Calculated properties

Task: estimate the transition-state theory on HSE06-D3(BJ)//r2SCAN+rVV10 result for the etch step (*N)2Si(OH)2 + H2O(g) → (*N)Si(OH)3 + *NH (H2O breaking the Si-N back bond; once the site has reacted with 1 H2O) on amorphous Si3N4 with 4.3 NH2 and 4.3 NH per nm² (at the Si that starts bonded to O at 1.65, O at 1.66, N at 1.74 and N at 1.74 Å, whose 1.74 Å bond breaks, 1.16 nm² cell) (remark: r2SCAN+rVV10 missed its lab check on barriers; its edge-sharing tetrahedra may be unusually reactive; one patch of a glass that a learned potential made; one site of one small amorphous model; the surface is metastable, as it has a lower form).
Answer: log10 of the rate of crossing the barrier in s⁻¹ (from the gas at 1 Torr, per free site, 25 °C) -13.3, log10 of the rate of crossing the barrier in s⁻¹ (from the gas at 1 Torr, per free site, 250 °C) -6.8, log10 of the rate of crossing the barrier in s⁻¹ (from the gas at 1 Torr, per free site, 600 °C) -3.3, log10 of the rate constant of crossing the barrier in s⁻¹ (from the adsorbed state, 25 °C) -13.1, log10 of the rate constant of crossing the barrier in s⁻¹ (from the adsorbed state, 250 °C) -2.0 and log10 of the rate constant of crossing the barrier in s⁻¹ (from the adsorbed state, 600 °C) 4.0

Task: estimate the RPBE//rev-vdW-DF2 result for the elementary step Ir(acac)(CO)2(ads) → Ir(CO)2(ads) + acac(ads) on C2H5-precovered Ir(111) (5.0 C2H5/nm²) (1.61 nm² cell, acac: acetylacetonate) (remark: DFT didn't follow the whole path; the reactant is unbound in this method, so this means little).
Answer: activation barrier from the adsorbed reactant 4.12 eV

Q: What does HSE06 give for N_i–S_N in wurtzite GaN (lowest-energy configuration for each charge state) (remark: not checked against measurements)?
A: The relaxation volume (charge 0) is 20.5 Å³, the slope of the formation energy with tensile biaxial strain in the (001) plane (charge 0) is -405 meV/%, the slope of the formation energy with tensile strain under uniaxial stress along [100] (charge 0, minimum over orientations) is -182 meV/% and the slope of the formation energy with tensile strain under uniaxial stress along [100] (charge 0, maximum over orientations) is -49 meV/%.

Task: estimate the result of a mean-field microkinetic model on r2SCAN+rVV10//rev-vdW-DF2 (worse than guessing on published processes) for thermal ALD of Ru on Ru(10-11) from Ru(acac)3, then Al(CH3)3 (doses: 10 Pa for 2 s then 100 Pa for 10 s, with 5 s purges, acac: acetylacetonate) (remark: this model missed its lab check; the precursor already loosens a ligand as it lands; the model has no sink for the precursor's carbon, so any that stays limits growth; no growth of Ru, with solid Al2O3 favoured; that may be false, as this functional puts deposition too far uphill).
Answer: net Ru growth per cycle (100 °C) 0.00 atoms/nm² and net Ru growth per cycle (200 °C) 0.00 atoms/nm²